Crystal & Space group & Method & Formation energy from the elements [eV per atom] \\
\hline
Ce2BiSbSe2 & P-4m2, #115 & r²SCAN+rVV10 & -1.60 \\